At the ωB97M-V/SMD//B3LYP-D4 level, the aqueous oxidation of the Ge-Ge bond of Ge(OGeH3)(GeH3)2-GeH3 (a cluster model of germanium under its native oxide) by HO2⁻ (3 additional explicit water molecules, 1 M etchant, stepwise oxidation) (remark: this method missed its lab check; no saddle was found, so a constrained structure stands in for it) shows an electronic energy change from the separated reactants to the first transition state (forming the Ge-O bond) of -31.9 kJ mol⁻¹.

According to ωB97M-V/SMD//B3LYP-D4, the aqueous cleavage of the Ge-Ge bond of GeH2-Ge on an edge of a ten-atom cage cut from germanium and capped with H, as on a (100) face (a cluster model of germanium) by F⁻ (3 more waters included explicitly, 1 mol dm⁻³ etchant, proceeds directly with no adduct) (remark: this method missed its lab check; no saddle was found, so a constrained structure stands in for it) has an electronic energy of the first transition state relative to the separated reactants (Ge-F forms and Ge-Ge breaks) of 72.2 kJ/mol and a relative electronic energy of TS2 (Ge–O bond forming, separated reactants = 0) of 78.8 kJ mol⁻¹.

At the ωB97M-V/SMD//B3LYP-D4 level, H3O⁺-assisted cleavage of the Ti–N bond in TiF3-NH2 (a model cluster for the oxidized titanium nitride surface) by HF in water (1 M pre-complexed etchant, +3 explicit H2O, new metal-ligand bond forms first) (remark: this method missed its lab check; includes the metal's uptake of water; the metal may hold too few waters) shows a ΔE_el(separated reactants → TS1, Ti–F formation + H transfer) of -143.5 kJ mol⁻¹.

According to ωB97M-V/SMD//B3LYP-D4, the cleavage of the In–As bond by aqueous OH⁻ in the In(OH)2(H2O)-AsH2 cluster model of InAs (1 M etchant, +2 explicit H2O, hydrolytic cleavage) (remark: this method missed its lab check; no saddle was found, so a constrained structure stands in for it; includes the metal's uptake of water; the metal may hold too few waters) has a TS1 (In–O bond making, In–As bond breaking) ΔE_el vs. infinitely separated reactants of 2.7 kJ mol⁻¹.

At the ωB97M-V/SMD//B3LYP-D4 level, aqueous cleavage of the Hf-O bond in Hf(OH)3-OY(OH)2(H2O) (cluster model of doped or mixed HfO2) by HF with H3O⁺ (1 M pre-complexed etchant, +3 explicit H2O, new metal-ligand bond forms first) (remark: this method missed its lab check; includes the metal's uptake of water; the metal may hold too few waters; forms with a further bridge, which can be much lower, were left out) shows an electronic energy change from the separated reactants to the first transition state (forming the Hf-F bond) of -272.9 kJ mol⁻¹ and an electronic energy of TS2 (H transfer) relative to the separated reactants of -266.0 kJ mol⁻¹.

At the ωB97M-V/SMD//B3LYP-D4 level, the aqueous cleavage of the Sn-O bond of Sn(OH)3-OSn(OH)3 (a cluster model of SnO2) by F⁻ (6 further explicit waters, etchant at 1 mol/L, a path on which the metal first binds the new group) (remark: this method missed its lab check; includes the metal's uptake of water; the metal may hold too few waters; forms with a further bridge, which can be much lower, were left out) shows an electronic energy change from the separated reactants to the first transition state (forming the Sn-F bond) of -156.9 kJ mol⁻¹, an electronic energy of the uncleaved intermediate with a new non-water group attached to the metal, relative to the sum of the isolated reactant energies of -230.0 kJ mol⁻¹ and an electronic energy of the product complex relative to the isolated reactants of -199.6 kJ mol⁻¹.

At the ωB97M-V/SMD//B3LYP-D4 level, the aqueous cleavage of the Si-C bond of SiF3-CH=CH2 (a cluster model of a low-k film, as made or after a plasma) by acid hydrolysis with H3O⁺ (associative attack at 1 molar etchant, with 3 more water molecules included explicitly) (remark: this method missed its lab check; no saddle was found, so a constrained structure stands in for it; probably too high, as the hydronium must stay beside the bond) shows an electronic energy change from the separated reactants to the first transition state (forming the Si-O bond) of -2.5 kJ mol⁻¹.

According to ωB97M-V/SMD//B3LYP-D4, aqueous germanium–germanium bond oxidation in the GeH(OH)2–GeH3 cluster model of Ge with ClO⁻ as the oxidant (3 additional explicit water molecules, 1 M etchant, stepwise oxidation) (remark: this method missed its lab check; no saddle was found, so a constrained structure stands in for it) has an electronic energy change from the separated reactants to the first transition state (forming the Ge-O bond) of -34.3 kJ mol⁻¹.